First-principles data

When the (100) facet of WV2O6 (P4_2/mnm, #136) (4.6 Å thick) is calculated with HSE12s, the electron affinity χ is 4.6 eV.

When the (100) facet of CaAg2SiSe4 (I222, #23) (10.6 Å thick) is calculated with MS-PBEl, the electron affinity χ is 4.3 eV.

When the (100) surface of MgPb4Se5 (C2/m) (6.1 Å film) is calculated with DFT (r2SCAN), the electron affinity χ is 3.4 eV.

When a freestanding sheet of Hf2PtS3Se3 (Cm, #8) (2L) is calculated with HSE06+D3 (remark: doubtful), the electron affinity χ is 4.6 eV.

When the (11-20) facet of KIrS2 (P-3m1, #164) (11.0 Å thick) is calculated with HSE12+SOC, the electron affinity χ is 2.3 eV.

We ran r²SCAN+rVV10 on the (10-10) facet of IrF3 (R-3c, #167) (5.7 Å thick) and found that its electron affinity χ is 5.8 eV.

When the (001) facet of BaAg2GeS4 (I222, #23) (15.9 Å thick) is calculated with DFT (PBEsol), the electron affinity χ is 3.8 eV.

We ran DFT (r2SCAN) on a thin (001)-oriented layer of NbGaF6 (~13 Å thick, indexed on the ordered crystal's axes, outermost F replaced by Br) and found that its electron affinity χ is 4.4 eV.